Computed values

Formula, Symmetry, Case, Method, Remark, Result
Mg4La4BiSb3O2, Amm2, -, r2SCAN meta-GGA, -, density 6.294 g/cm³; nearest-neighbor distance averaged over all atoms 2.610 Å; unit-cell parameter a 6.388 Å; unit-cell parameter b 6.388 Å; length of lattice vector c 16.28 Å; mean bond length at the Sb site for 9-fold coordination 3.181 Å
ZrPt7Ge2, Fmmm, "Cu incorporated on the Pt sublattice (10-fold site), 1 out of 21", r2SCAN+rVV10, -, density of states within about 0.4 eV of the Fermi energy 0.284 states/eV per atom
LiFePb2O6, R3, "neutral antisite Pb on the Fe sublattice, 40-atom cell, chemical potentials of the pure elements", HSE06 hybrid DFT, doubtful: it includes the strain energy of another functional's geometry, defect formation enthalpy ΔHf 2.07 eV
CdSiPAs, Cc, -, HSE06 hybrid DFT, -, calculated VBM–CBM gap 1.86 eV
MoSi2, Pnma, "Al incorporated on the Si sublattice (10-fold site), 1 out of 16", DFT (PBEsol), -, density of states within about 0.4 eV of the Fermi energy 0.164 states/eV per atom
Pd7Te, Fm-3m, "neutral Pd vacancy (next to 12 Pd), 32-atom cell", HSE12s, -, density of states within about 0.4 eV of the Fermi energy 0.838 states/eV per atom
rhombohedral BaBiO3, -, -, HSE06 hybrid DFT, -, calculated widest band gap in the vicinity of the Fermi level 1.024 eV; calculated HOMO-LUMO gap 1.024 eV
ZrCu3, P63/mmc, "(10-10) surface, 9.7 Å film", GAM, -, calculated VBM–CBM gap 0.00 eV